{"formula": "palladium homoepitaxy on the (100) surface with +2% lattice strain, a growth temperature of 390 K and a growth rate of 0.3 ML/s", "xc": "PBE", "terrace barrier [eV]": 0.750, "descent barrier [eV]": 0.844}
{"formula": "Au/Pd(100) (ε = +2%, T = 360 K, F = 0.2 ML/s)", "xc": "VASP (PBE)", "terrace barrier [eV]": 0.644, "descent barrier [eV]": 0.518, "log10 of the islands per cm²": 12.73, "seed left bare at 1 ML [%]": 3.53, "atoms swapped into the seed [%]": 0.6}
{"formula": "Rh-on-Rh(100) growth (substrate temperature 530 K, deposition rate 0.02 ML/s)", "xc": "VASP (PBE)", "terrace barrier [eV]": 0.800, "descent barrier [eV]": 1.03, "log10 of the islands per cm²": 12.27, "seed left bare at 1 ML [%]": 31.0, "atoms swapped into the seed [%]": 0.0}
{"formula": "silver homoepitaxy on the (100) surface with +2% lattice strain, a growth temperature of 220 K and a growth rate of 0.001 ML/s", "xc": "PBE", "terrace barrier [eV]": 0.469, "descent barrier [eV]": 0.453}